Compound; Space group; Case; Theory; Tensile surface stress averaged over directions [N/m]
La4Sn2O; I4/mmm; (001) surface, ending in La over Sn; r²SCAN; 1.6
monoclinic CuAl(20-1) surface; C2/m; top layer Al, then Cu; r²SCAN; -0.9
triclinic Rb2UO2Cl4·2H2O(001) surface; P-1; top layer OH, then ClH; r²SCAN; 0.0
tetragonal ordered ZnSe0.5S0.5(112) surface; P-4m2; top layer Zn2SeS, then Zn2SeS; r²SCAN; 0.3